Simulation summary

| Formula | Space group | Theory | Volume [Å³ per atom] |
|---|---|---|---|
| ZrFeIrIn | F-43m | SOGGA | 15.8 |
| V3Cr7W2 | Immm | r²SCAN | 12.6 |